Computed values

Task: estimate the B3LYP-D4/C-PCM result for the aqueous cleavage of the In-N bond of In(OH)2(H2O)-NHIn(OH)2(H2O) (a cluster model of InN) by H2O2 (keeping its O-O bond) (3 further explicit waters, etchant at 1 mol/L, a path on which the metal first binds the new group) (remark: this method missed its lab check; the metal has fewer neighbors than in many solids, so may react far more easily than its film; the metal may hold too few waters; ωB97M-V's barriers on metals are below measured ones; forms with a further bridge, which can be much lower, were left out).
Answer: Gibbs free energy at 25 °C of the upper point relative to the lower point (points taken from the ωB97M-V barrier) 63.8 kJ/mol